Task: estimate the r²SCAN result for In5Al3N8 (C2/m) (-0.5% biaxial strain in the (010) plane).
Answer: d$_{max}$ from N to its first coordination shell 2.340 Å and (010) out-of-plane strain 0.291 %

Task: estimate the r²SCAN result for Al$_{2}$AsN (Cm, no. 8) (+1% biaxial strain in the (010) plane).
Answer: d$_{max}$ from N to its first coordination shell 2.075 Å and (010) out-of-plane strain -0.619 %

Q: What does r²SCAN give for WMo3N2 (C2/m) (+1% biaxial strain in the (010) plane)?
A: The d$_{max}$ from N to its first coordination shell is 2.152 Å and the (010) out-of-plane strain is -0.593 %.

Q: What does GGA-PBEsol give for ordered Ga$_{0.75}$Al$_{0.25}$N (Cm, no. 8) (+1.2% uniaxial strain along [001])?
A: The d$_{max}$ from N to its first coordination shell is 1.963 Å and the mean transverse strain ε$_{trans}$ is -0.288 %.

Task: estimate the LDA result for ordered Y$_{3}$Sc$_{0.5}$In$_{0.5}$N$_{4}$ (C2/m, no. 12) (+1.2% uniaxial strain along [001]).
Answer: d$_{max}$ from N to its first coordination shell 2.442 Å and mean transverse strain ε$_{trans}$ -0.270 %

Task: estimate the GGA-PBE result for YAl$_{2}$GaN$_{4}$ (Cmmm, no. 65) (+4.5% biaxial strain in the (010) plane).
Answer: d$_{max}$ from N to its first coordination shell 2.346 Å and (010) out-of-plane strain -4.053 %

Q: What does GGA-PBEsol give for ordered In$_{0.5}$Ga$_{0.5}$N (Cm, no. 8) (+2.4% biaxial strain in the (010) plane)?
A: The d$_{max}$ from N to its first coordination shell is 2.224 Å and the (010) out-of-plane strain is -1.654 %.

Task: estimate the GGA-PBEsol result for VWN$_{2}$ (Imm2, no. 44) (+1% biaxial strain in the (010) plane).
Answer: d$_{max}$ from N to its first coordination shell 2.131 Å and (010) out-of-plane strain -0.463 %

Q: What does r²SCAN give for YInAlN3 (Imm2)?
A: The d$_{max}$ from N to its first coordination shell is 2.426 Å.

Task: estimate the GGA-PBEsol result for BC$_{2}$N (P222$_{1}$, no. 17) (-2.4% biaxial strain in the (010) plane).
Answer: d$_{max}$ from N to its first coordination shell 1.564 Å and (010) out-of-plane strain 0.782 %

Q: What does GGA-PBEsol give for Hf3Nb2WN6 (Cmmm)?
A: The d$_{max}$ from N to its first coordination shell is 2.226 Å.

Task: estimate the rev-vdW-DF2 result for AlB3N3P (Imm2).
Answer: d$_{max}$ from N to its first coordination shell 1.453 Å

Task: estimate the GGA-PBE result for Ti$_{2}$CN (Pmm2, no. 25) (+2.4% biaxial strain in the (100) plane).
Answer: d$_{max}$ from N to its first coordination shell 2.209 Å and (100) out-of-plane strain -0.913 %

Q: What does PBE+D3(BJ) give for AlB$_{3}$N$_{4}$ (Imm2, no. 44) (at 1.5 GPa)?
A: The d$_{max}$ from N to its first coordination shell is 1.566 Å and the volume strain ε$_{V}$ is -4.371 %.

Task: estimate the GGA-PBEsol result for In$_{2}$AlN$_{2}$As (Pm, no. 6) (-1.6% biaxial strain in the (010) plane).
Answer: d$_{max}$ from N to its first coordination shell 2.353 Å and (010) out-of-plane strain 1.305 %

Q: What does GGA-PBEsol give for HfZrVN$_{3}$ (Imm2, no. 44) (-2% biaxial strain in the (001) plane)?
A: The d$_{max}$ from N to its first coordination shell is 2.292 Å and the (001) out-of-plane strain is 1.647 %.

Q: What does GGA-PBEsol give for TaNb$_{2}$N$_{3}$ (Amm2, no. 38) (-1.5% uniaxial strain along [100])?
A: The d$_{max}$ from N to its first coordination shell is 2.222 Å and the mean transverse strain ε$_{trans}$ is 0.278 %.

Q: What does GGA-PBEsol give for ordered Sc$_{0.5}$Al$_{0.25}$In$_{0.25}$N (Imma, no. 74) (at 3 GPa)?
A: The d$_{max}$ from N to its first coordination shell is 2.307 Å and the volume strain ε$_{V}$ is -1.358 %.

Task: estimate the r²SCAN result for Nb7MoN8 (Pmm2) (+1.6% biaxial strain in the (010) plane).
Answer: d$_{max}$ from N to its first coordination shell 2.243 Å and (010) out-of-plane strain -0.840 %

Task: estimate the GGA-PBEsol result for Ga$_{3}$P$_{2}$N (Cc, no. 9) (+1% uniaxial strain along [100]).
Answer: d$_{max}$ from N to its first coordination shell 2.033 Å and mean transverse strain ε$_{trans}$ -0.234 %

Q: What does r²SCAN give for Hf$_{3}$Nb$_{5}$C$_{2}$N$_{6}$ (Amm2, no. 38) (-1% biaxial strain in the (001) plane)?
A: The d$_{max}$ from N to its first coordination shell is 2.348 Å and the (001) out-of-plane strain is 0.788 %.

Q: What does GGA-PBEsol give for HfMoN2 (Pnnm) (-0.5% uniaxial strain along [010])?
A: The d$_{max}$ from N to its first coordination shell is 2.225 Å and the mean transverse strain ε$_{trans}$ is 0.143 %.

Task: estimate the GGA-PBEsol result for In$_{5}$AlN$_{6}$ (Cm, no. 8) (at 5 GPa).
Answer: d$_{max}$ from N to its first coordination shell 2.189 Å and volume strain ε$_{V}$ -3.175 %

Q: What does GGA-PBE give for HfVN$_{2}$ (Pmmm, no. 47) (-2.25% biaxial strain in the (001) plane)?
A: The d$_{max}$ from N to its first coordination shell is 2.207 Å and the (001) out-of-plane strain is 0.801 %.

Q: What does GGA-PBEsol give for orthorhombic MgGeN2 (Pna21) (+1% biaxial strain in the (001) plane)?
A: The d$_{max}$ from N to its first coordination shell is 2.116 Å and the (001) out-of-plane strain is -0.655 %.

Q: What does GGA-PBEsol give for Ge3Si3N8 (Pm) (-1% biaxial strain in the (100) plane)?
A: The d$_{max}$ from N to its first coordination shell is 1.850 Å and the (100) out-of-plane strain is 0.819 %.

Task: estimate the GGA-PBEsol result for ordered YSc$_{0.5}$In$_{0.5}$N$_{2}$ (P2/m, no. 10) (-0.8% biaxial strain in the (001) plane).
Answer: d$_{max}$ from N to its first coordination shell 2.416 Å and (001) out-of-plane strain 0.425 %

Task: estimate the GGA-PBE result for GaAlNP (Pmm2, no. 25) (-1% biaxial strain in the (010) plane).
Answer: d$_{max}$ from N to its first coordination shell 2.089 Å

Task: estimate the r²SCAN result for Ta5NbN3 (Cm) (-1% biaxial strain in the (001) plane).
Answer: d$_{max}$ from N to its first coordination shell 2.169 Å and (001) out-of-plane strain 0.888 %

Q: What does r²SCAN give for ordered W$_{0.25}$Mo$_{0.75}$N (C2/m, no. 12) (+3% uniaxial strain along [010])?
A: The d$_{max}$ from N to its first coordination shell is 2.220 Å and the mean transverse strain ε$_{trans}$ is -0.718 %.

Task: estimate the GGA-PBEsol result for AlBNAs (Pmm2, no. 25) (at 4 GPa).
Answer: d$_{max}$ from N to its first coordination shell 1.560 Å and volume strain ε$_{V}$ -2.769 %

Task: estimate the GGA-PBEsol result for ordered CrZr$_{0.5}$Ti$_{0.5}$N$_{2}$ (Pmm2, no. 25).
Answer: d$_{max}$ from N to its first coordination shell 2.208 Å